DFT results

r2SCAN+rVV10 run on C20H24Br2N8O6S2 [P-1, no. 2] finished: magnitude of the Br quadrupole coupling constant = 559 MHz, max. NQR freq. (Br) = 280 MHz
r2SCAN run on AgInGeO4 [I-4, no. 82] finished: average Bader charge of Ag = 0.67 e, average Bader charge of In = 1.94 e, average Bader charge of Ge = 2.44 e, average Bader charge of O = -1.26 e